We ran r2SCAN with semicore states on an O atom (bonded to 2 Ga and 1 Zn at 1.84 to 1.99 Å) in amorphous InGaZnO4 quenched at 270 K/ps (defect-free, quenched sample 5) (remark: such values missed their lab check; a learned potential made the glass) and found that its nuclear quadrupole coupling constant C_Q of ¹⁷O is 4.23 MHz.